First-principles data

clean silicon (001) 2×1 surface under an equibiaxial in-plane strain of +1.5%, reaction Pb (adatom) + Si (top layer) → Pb (top layer) + Si (adatom) (incorporation of an adatom), 2.44 nm² supercell / HSE06-D3(BJ)//r2SCAN+rVV10 (remark: not checked against measurements) / E_inc (negative = favorable) 0.29 eV
bare GaN(10-10), reaction Ge (adatom) + Ga (top layer) → Ge (top layer) + Ga (adatom) (incorporation of an adatom), 1.32 nm² supercell / HSE06-D3(BJ)//r2SCAN+rVV10 (remark: not checked against measurements) / E_inc (negative = favorable) -0.52 eV
clean silicon (001) 2×1 surface under an equibiaxial in-plane strain of −3.0%, reaction As (adatom) + Si (top layer) → As (top layer) + Si (adatom) (incorporation of an adatom), 2.22 nm² supercell / HSE06-D3(BJ)//r2SCAN+rVV10 (remark: not checked against measurements) / E_inc (negative = favorable) -0.45 eV
clean silicon (001) 2×1 surface under an equibiaxial in-plane strain of +1.5%, reaction P (adatom) + Si (top layer) → P (top layer) + Si (adatom) (incorporation of an adatom), 2.44 nm² supercell / HSE06-D3(BJ)//r2SCAN+rVV10 (remark: not checked against measurements) / E_inc (negative = favorable) -0.32 eV